Simulation summary

| crystal | symmetry | system | method | result |
|---|---|---|---|---|
| copper | Fm-3m, cubic | interstitial B paired with Co substituting for Cu, supercell of 108 sites, pair distance 3.06 Å, 3 shared host neighbours, B with 6 neighbouring Cu | r2SCAN | relaxation volume difference ΔΩ_rel (pair minus sum of isolated defects) -0.1 Å³; maximum displacement d_max of the host atoms 0.17 angstrom; QTAIM atomic charge q(Co) 0.23 e; minimum Co-Cu distance 2.53 angstrom; off-center displacement of Co 0.00 angstrom; QTAIM atomic charge q(B) -0.24 e |
| ruthenium | P63/mmc, hexagonal | interstitial O paired with Cu substituting for Ru, supercell of 96 sites, d_pair = 1.80 Å, no host neighbors in common, CN(O–Ru) = 3 | r2SCAN | relaxation volume difference ΔΩ_rel (pair minus sum of isolated defects) -1.3 Å³; maximum displacement d_max of the host atoms 0.19 angstrom; QTAIM atomic charge q(Cu) 0.27 e; minimum Cu-Ru distance 2.43 angstrom; off-center displacement of Cu 0.41 angstrom; QTAIM atomic charge q(O) -0.96 e |
| molybdenum | Im-3m, cubic | substitutional Al-Cl pair (both on Mo sites), 108-site supercell, 5.13 Å apart on lattice sites 5.23 Å apart, no shared host neighbours | r2SCAN | relaxation volume difference ΔΩ_rel (pair minus sum of isolated defects) 0.0 Å³; maximum displacement d_max of the host atoms 0.08 angstrom; QTAIM atomic charge q(Al) 1.05 e; minimum Al-Mo distance 2.76 angstrom; off-center displacement of Al 0.01 angstrom; QTAIM atomic charge q(Cl) -0.79 e |